Simulation summary

AgYBaSe3 (space group Cmcm, #63), (010) facet by DFT (r2SCAN) => surface energy 0.6 J/m2
Ag5Mg5La2 (space group Pmmm, #47), neutral V(La) center by DFT (r2SCAN) => change of the net moment by a vacancy 0.00 μB
AuPd2Sc (space group Pmmn, #59), (001) facet by r²SCAN+rVV10 => surface energy 1.7 J/m2
WBe12 (space group I4/mmm) by DFT (r2SCAN) => energy of formation -0.1 eV/atom
Nb2TaO7F (space group Cmmm, #65), (110) facet by DFT (r2SCAN) => surface energy 0.7 J/m2
Ag16Cu8RhO4(PO4)7 (space group P1), (111) surface by DFT (r2SCAN) (remark: perhaps lowered by a distortion) => surface energy 0.5 J/m2
Ag4Si (space group I4/m, #87) by DFT (r2SCAN) => net moment 0.0 μB/atom
Al7GaGd8O24 (space group P-1, #2), (20-3) facet by DFT (r2SCAN) => surface energy 1.6 J/m2
MnIrO4 (space group I41md) by DFT (r2SCAN) => bulk modulus 270 GPa
Mn2LuGe2 (space group I4/mmm, #139) by DFT (r2SCAN) => density 8.15 g/cm³, energy above competing phases -23 meV/atom, cohesive energy 4.21 eV/atom, states at Fermi level 0.57 per eV per atom
AcC2 (space group I4/mmm, #139) by r²SCAN+rVV10 => net moment 0.0 μB/atom
V2TiO4 (space group C2/m, #12) by r²SCAN+U => bulk modulus 156 GPa
SnCd2Ag6 (space group P-1, #2) by r²SCAN+rVV10 => computed band gap 0.0 eV
Ga2Zr (space group Cmmm, #65) by DFT (r2SCAN) => density 7.21 g/cm³, energy above competing phases 26 meV/atom, cohesive energy 4.41 eV/atom, states at Fermi level 0.31 per eV per atom
Al18Ni9Mn8W (space group C2/m, #12), (010) facet by DFT (r2SCAN) => surface energy 1.8 J/m2
Ge5Te4S (space group Imm2, #44), (010) facet by r²SCAN+rVV10 => surface energy 0.2 J/m2